## gaseous SiOBr2, name: dibromooxosilicon
CCSD(T)//ωB97X-D3(BJ) results
vertical IP: 10.99 eV
ionization energy (adiabatic): 10.45 eV

## O-deficient, Ga-doped monoclinic ZrO2 (P21/c), 6.25% of cation sites holding Ga and 1.56% of O sites empty for charge neutrality, polar-phase (111) in-plane lattice, ε_∥ = +2%, this phase in its lowest-energy epitaxial orientation, single quasirandom Zr30Ga2O63 supercell
r2SCAN results
remark: not checked against measurements
average high-frequency dielectric constant ε_∞: 4.94

## zinc blende AlN doped with 16.7% La on the cation sites, cell and ions relaxed to zero stress, single Al40La8N48 SQS cell
r2SCAN results
remark: not checked against measurements
ΔE vs. wurtzite (B4): -2.4 meV per formula unit

## NH* + O* → OH* + N* on tetragonal WSi2 (112), Si-terminated surface
harmonic transition-state theory on rev-vdW-DF2 results
remark: this method missed its lab check on barriers; the surface itself rearranges
base-10 logarithm of the per-site forward rate constant in s⁻¹ at 200 °C and unit coverages: 6.9
base-10 logarithm of the per-site forward rate constant in s⁻¹ at 300 °C and unit coverages: 8.0
base-10 logarithm of the per-site forward rate constant in s⁻¹ at 400 °C and unit coverages: 8.8

## the aqueous equilibrium [Ru(OH)3(H2O)3] ⇌ [Ru(OH)4(H2O)2]⁻ + H⁺
ωB97M-V/SMD//B3LYP-D4 with 12 explicit outer waters results
remark: this method missed its lab check; the method's mean absolute error on like measurements is 1.6 log units
acid ionization constant (pK_a) at 25 °C: 7.8
standard Gibbs energy of reaction (Δ_rG°) at 25 °C: 44.5 kJ mol⁻¹

## otherwise H-covered Si(001)-2×1, reaction GeH3* + H* → GeH2* + H2(g) (elimination from an adsorbed fragment; the group's H leaves with the other site's H) at neighbouring atoms of two dimers in one row (Si-GeH3 and Si-H), 2.36 nm² cell
HSE06-D3(BJ)//r2SCAN+rVV10 results
remark: not checked against measurements
activation energy barrier (E_a): 2.84 eV
E_a,rev (from adsorbed products): 1.76 eV

## θ-CuAl2 (101)[010] STGB with interstitial B, segregant areal density 1.08 nm^-2
RPBE results
remark: not checked against measurements; a lower structure of the clean boundary exists
E_seg (best site, relative to the matching site in bulk CuAl2, negative if bound): -0.30 eV

## fluorine-on-oxygen substitutional defect in amorphous indium-gallium-zinc oxide (In:Ga:Zn molar ratio of 10:1:1), O site, originally CN = 3 with r(O–In) = 2.09, 2.15, 2.18 Å, E_C − E_F = 0, w.r.t. ½F2 and ½O2
DD-PBE0 results
remark: a learned potential made the glass; not checked against measurements; one site in one model
E_form, charge state +1: -1.13 eV

## Pca2_1 ZrO2 (101) slab in vacuum (8 cation layers), spontaneous polarization along c, positive termination takes up 1 NH2⁻ and negative termination 1 H⁺, both per 37 Å²
r2SCAN+rVV10 results
remark: not checked against measurements
specific surface energy (mean of both faces, relative to the crystal and free NH3 at 0 K): 1.55 J/m2
ΔE vs. bulk m-phase (P21/c) and free NH3 at 0 K: 483.7 meV per cation
polymorph energy of the bulk from which the slab was cut, measured from the monoclinic (P21/c) bulk: 34.8 meV per cation
NH3 uptake energy of the bare film, normalised to the number of charge pairs placed on its faces (negative if favourable): -2.736 eV

## magnesium monoxide (MgO), Na_Mg-B_Mg, charge 0, Cs symmetry, local vibrational mode: the 3rd highest of 4, mostly of atoms other than the defect's B and Na
r2SCAN results
remark: its lab check passed, but had no case like this
¹¹B→¹⁰B isotope shift of the harmonic frequency for the defect's B atom: 1.8 cm^-1

## substitutional Sn atom in the top layer of Rh(111)
RPBE on rescaled rev-vdW-DF2 geometries results
remark: the same calculation in rev-vdW-DF2 missed its lab check on pure metals
substitutional defect formation energy with chemical potentials from solid α-Sn and solid Rh: -1.75 eV
E_seg (vs. equivalent site 4.3 Å deep, negative when this site is preferred): -1.35 eV

## EtCOOH adsorbed on Mo(110), with half a layer of O in threefold hollows (2×1), coverage 0.89 × 10¹⁴ cm⁻², molecular state
rev-vdW-DF2 results
remark: not checked against measurements
E_ad (negative values indicate attraction to the surface): -1.35 eV

## amorphous In-Ga-Zn oxide (In:Ga:Zn = 1:1:2), In atom (bonded to 6 O at 2.09 to 2.34 Å), defect-free, quenched sample 1
LAK on r2SCAN geometries results
remark: such values missed their lab check, which had only other elements; a learned potential made the glass
nuclear quadrupole interaction constant C_Q(¹¹⁵In): -144 MHz

## Ti(N(CH3)2)(NH) adsorbed on N/Ti-terminated TiN(100)
optB88-vdW//rev-vdW-DF2 results
remark: the same calculation in rev-vdW-DF2 missed its lab check
formation energy (reference phases: Ti(s), CH4(g), NH3(g), H2(g)): 0.07 eV

## amorphous SiO2 film surface with an areal OH density of 4.1/nm², reaction O-H* + Ru(EtCp)2 → O-Ru(EtCp)* + EtCpH (Ru(EtCp)2 = bis(ethylcyclopentadienyl)ruthenium) at a full inhibitor layer of 1,3-dimethylimidazol-2-ylidene (bound by IMe + H* → C5H9N2*; 0.7 per nm²), in-plane cell area 1.45 nm²
r2SCAN+rVV10 results
remark: one patch of a glass that a learned potential made; the slab has a lower form
H–C distance of the forming or breaking bond in the activated complex: 1.36 Å
Ru–O distance of the forming or breaking bond in the activated complex: 2.16 Å
O–H distance of the forming or breaking bond in the activated complex: 1.23 Å
shortest of the 5 reacting Ru–C distances at the transition state: 2.20 Å
transition-state Ru···C separation, maximum of 5 reacting pairs: 3.05 Å

## free pair of neutral lanthanum atoms, zero of energy at infinitely separated atoms, lowest electronic state obtained
scalar-relativistic r2SCAN results
remark: not checked against measurements; r2SCAN's free La atom has a configuration that isn't the lowest in CCSD(T)
interaction potential at an internuclear distance of 2 Å: 4.455 eV
interaction potential at an internuclear distance of 2.2 Å: 0.062 eV
interaction potential at an internuclear distance of 2.4 Å: -1.786 eV
interaction potential at an internuclear distance of 2.6 Å: -2.328 eV

## AuBe5-type ZrCu5, relaxed using the r2SCAN functional
r2SCAN + Boltzmann transport with a constant mean free path results
remark: not checked against measurements
transverse orbital magnetoresistance Δρ/ρ at Bλ = 100 T nm (averaged over three axes): 0.76 %
transverse orbital magnetoresistance Δρ/ρ at Bλ = 1000 T nm (averaged over three axes): 28 %
longitudinal orbital MR ratio [ρ(B) − ρ(0)]/ρ(0) at Bℓ = 100 T nm, three-axis mean: 0.38 %
longitudinal orbital MR ratio [ρ(B) − ρ(0)]/ρ(0) at Bℓ = 1000 T nm, three-axis mean: 8.6 %

## the aqueous cleavage of the Si-O bond of Si(OH)3-OB(OH)3⁻ (a cluster model of borosilicate glass) by water, 3 further explicit waters, in pure water, associative path
LC-ωPBE-D3(BJ)/SMD//B3LYP-D4 results
remark: this method missed its lab check
activation free energy at 25 °C (largest rise from the reactants or any earlier minimum): 101.4 kJ mol⁻¹
lg(k/s⁻¹) per bond from Eyring theory in pure H2O at 25 °C: -5.0

## 4H-carborundum (space group P6_3mc), H_i-Al_Si, 4H polytype, charge 0, Cs symmetry, local vibrational mode: the 4th highest of 4, a bend or wag of H across its bond to C, in a phonon gap
r2SCAN results
remark: its lab check passed, but had no case like this
harmonic vibrational wavenumber: 683 cm^-1

## Si28B24N54C8H10 model of amorphous SiBCN with 8 at.% hydrogen, reaction Si-C + H2O → Si-OH + H-C of one molecule with one Si-C bond, lowest value found among bonds of this type
PBE0-D3(BJ) on r2SCAN+rVV10 geometries results
remark: barely checked against measurements; the glass is a bond-switching model; this glass's gap and easiest reactions may be those of defects; probably about 0.2 eV too low, to judge by coupled cluster on molecules; the molecule may have easier ways to react; a higher saddle may lie on the way
E_TS (vs. free gas + empty glass): -0.40 eV

## the reaction NH3* + Cl* → NH2* + HCl* on Si-terminated NbSi2(10-12)
rev-vdW-DF2 results
remark: not checked against measurements
Δ_rE for separately adsorbed species: 0.84 eV

## Si0.5Ge0.5(100)-(2×1) with one F per dimer atom, etch step (*Si)SiF3 + F2(g) → *SiF + SiF4(g) (F2 breaking the last Si-Si back bond; once the site has reacted with 2 F2), Si site with initial bonds d(Si–F) = 1.56, 1.59 and 1.60 Å, d(Si–Si) = 2.34 Å, A_cell = 1.22 nm²
r2SCAN+rVV10 results
remark: one random arrangement of the alloy
new Si–F bond length in the product: 1.61 Å

## the gas-phase protolysis TaCl5 + CH3CH(CH3)OH → Ta(CH3CH(CH3)O)Cl4 + HCl
PW6B95-D3(BJ)//ωB97X-D3(BJ) results
remark: the same calculation in ωB97M-V missed its lab check on transition metals' reaction enthalpies
ΔH of reaction at 298 K: -38.6 kJ mol⁻¹

## Si–Si cleavage through H3PO4-assisted water attack on SiH(SiH3)(OH)-SiH3 (a molecular model of silicon) in aqueous solution, 3 extra explicit H2O, [etchant] = 1 M, associative pathway
ωB97M-V/SMD//B3LYP-D4 results
remark: this method missed its lab check
gas-phase ΔE_el part of the activation Gibbs energy at 25 °C: 24.8 kJ mol⁻¹
implicit solvation contribution to the free energy barrier at 25 °C: 24.4 kJ mol⁻¹
zero-point vibrational energy (ZPVE) contribution to the Gibbs energy of activation at 25 °C: -0.5 kJ mol⁻¹
thermal enthalpy part of the Gibbs energy barrier at 25 °C: -2.4 kJ mol⁻¹
entropic component of the activation free energy (−TΔS, 25 °C): 59.4 kJ mol⁻¹

## clean RuAl(110) surface, N atom (bonded to 2 Ru and Al of the surface) of reacted NO (split into N (on Al and Ru) and O (on Al and Ru)), adsorbed at an areal density of 1.00/nm²
RPBE ΔSCF on r2SCAN+rVV10 geometries results
remark: not checked against measurements; other products may be lower
ΔBE(N 1s) vs. N bonded to 3 H in gas-phase NH3, after adding the work function Φ of the adsorbate-free surface: -3.97 eV

## the gas-phase reaction Fe(CO)4(NH3) → Fe(CO)3(NH3) + CO
a collision-limit estimate on PBE0-D3(BJ) results
remark: not checked against measurements; a ground state's spin is unsure
log10(k∞,max/s⁻¹) at 200 °C: 7.1
log10(k∞,max/s⁻¹) at 300 °C: 9.2
log10(k∞,max/s⁻¹) at 400 °C: 10.7

## β-Si3N4(0001) with mixed OH/NH termination (6.0 and 6.0 groups per nm², respectively), (cyclopentadienyl)tris(dimethylamido)hafnium adsorbed, in-plane cell area 1.50 nm²
transition-state theory on ωB97M-V//r2SCAN+rVV10 results
remark: not checked against measurements; the slab has a lower form
Arrhenius activation energy of molecular desorption at 250 °C: 0.74 eV
log10 of the molecular desorption rate constant in s⁻¹ at 150 °C: 10.2
log10 of the molecular desorption rate constant in s⁻¹ at 250 °C: 11.9
log10 of the molecular desorption rate constant in s⁻¹ at 350 °C: 13.0

## low-density a-InGaZnO4 (ρ = 4.75 g/cm³), Zn atom (bonded to 4 O; 3.52 Å from the defect) at an O vacancy holding one H (charge +1; as H on metal; the missing O was bonded to 2 In, 1 Ga and 1 Zn; nearest metals Ga at 2.0 Å, In at 2.0 Å, In at 2.5 Å, Zn at 2.8 Å and Zn at 3.5 Å)
LAK on r2SCAN geometries results
remark: such values missed their lab check; a learned potential made the glass
⁶⁷Zn quadrupolar coupling constant C_Q: -18.8 MHz

## the gas-phase dissociative electron attachment e⁻ + LaMe3 → LaMe2 + CH3⁻
ωB97M-V//ωB97X-D3(BJ) results
remark: not checked against measurements
thermodynamic threshold energy at 0 K: 2.77 eV

## gas-phase reaction BiH3 + NH3 → BiH2(NH2) + H2
transition-state theory on ωB97M(2)//PBE0-D3(BJ) results
remark: not checked against measurements; the barrier from the reactants' complex may be much higher
log10 of the reaction frequency per molecule (s⁻¹) in 100 Pa of co-reactant at 200 °C: -16.6
log10 of the reaction frequency per molecule (s⁻¹) in 100 Pa of co-reactant at 300 °C: -13.0
log10 of the reaction frequency per molecule (s⁻¹) in 100 Pa of co-reactant at 400 °C: -10.5

## Ru adatom on Ru(0001), 3% biaxial tension
RPBE results
remark: the same calculation in r2SCAN+rVV10 missed its lab check on metal adatoms
adatom adsorption energy, E_ads = E(slab+atom) − E(slab) − E(atom): -5.063 eV

## F⁻ formation from gaseous GaFBr2 by electron-induced ion-pair dissociation, leaving GaBr2⁺
B2GP-PLYP-D3(BJ)//ωB97X-D3(BJ) results
remark: not checked against measurements
thermodynamic threshold energy at 0 K: 9.53 eV